Simulation summary

We ran SevenNet-0 (machine-learned potential) on monoclinic AgAuCd4Ga2O8 (#5) and found that its mean atomic volume is 15.7 Å³ per atom.
We ran HSE06 on orthorhombic Ba2CuSi3 (#69) and found that its mean atomic volume is 25.3 Å³ per atom.
We ran PBEsol on cubic Rb3CrH6 (#225) and found that its mean atomic volume is 16.6 Å³ per atom.
We ran r2SCAN on AgAuAl2O4 (C2/m) and found that its mean atomic volume is 11.1 Å³ per atom.